1. MnNiGa (P63/mmc): PBEsol density of states within about 0.4 eV of the Fermi level 0.658 states/eV per atom, spin polarisation near the Fermi level -24.19 %, largest spin moment on one atom 2.886 μB
2. La2Au6SnSiAl2 (C2/m, monoclinic): LDA density of states within about 0.4 eV of the Fermi level 0.395 states/eV per atom
3. RuPt2 (Immm, orthorhombic), Vac_Pt[0], 27-atom cell: MS2 density of states within about 0.4 eV of the Fermi level 1.270 states/eV per atom
4. Si4Ge3C (P-43m, cubic), As_Ge, 1 in 24: LDA density of states within about 0.4 eV of the Fermi level 0.115 states/eV per atom
5. Ta3BrCl7, 2D sheet: PBEsol (remark: doubtful: the average over energy may be far from the value at the Fermi level itself, and can even change the other way) density of states within about 0.4 eV of the Fermi level 0.248 states/eV per atom
6. Si7C3 (Cm): PBE density of states within about 0.4 eV of the Fermi level 0.209 states/eV per atom
7. Li (Im-3m, cubic): WC density of states within about 0.4 eV of the Fermi level 0.487 states/eV per atom
8. Ta3Ge5Si (C2, monoclinic), Vac_Ge[0] (next to 5 Ge and 5 Ta), 27-atom cell: LDA density of states within about 0.4 eV of the Fermi level 0.348 states/eV per atom
9. D023 HfAl3, Ta_Hf, 1 in 10: PBE density of states within about 0.4 eV of the Fermi level 0.285 states/eV per atom
10. WMo2ReS8 (Pmm2), neutral W interstitial, 24-atom cell: TPSS (remark: doubtful: the cells may differ in a second way, such as a distortion that only some of them made, so their differences needn't come from the stated change) density of states within about 0.4 eV of the Fermi level 0.236 states/eV per atom
11. CSi5 (P-6m2, hexagonal), P_Si (site 5 of 5), 1 in 30: GFN1-xTB (tight binding) (remark: doubtful: this method may have relaxed the cell to another structure than the given one) density of states within about 0.4 eV of the Fermi level 0.168 states/eV per atom
12. TaMo3S8 (P-6m2, hexagonal), N_S (site 1 of 4), 12.5% N: r2SCAN+D3(BJ) density of states within about 0.4 eV of the Fermi level 0.060 states/eV per atom